Simulation summary

formula  case  theory  ⟨ε^S⟩, static relative permittivity  lowest principal static dielectric constant at constant strain  intermediate principal low-frequency dielectric constant at constant strain, ionic plus electronic  ε$_{max}$^S (static, largest principal value)
Mg/Ta co-substituted ZrO$_2$ (monoclinic, P21/c) with cation fractions of 3.12% and 6.25%, respectively  unstressed, disorder represented by a single Zr$_{29}$Ta$_2$MgO$_{64}$ quasirandom cell  HSE06  19.7  16.4  20.4  22.1